Simulation summary

With r2SCAN+rVV10, we obtain for Cd1 Ga3 Li2 Sc6 in Immm (remark: doubtful: it includes the strain energy of another functional's geometry) a formation energy referenced to the Fm-3m phases of Sc2CdGa and Sc2LiGa of -7.488 meV per atom.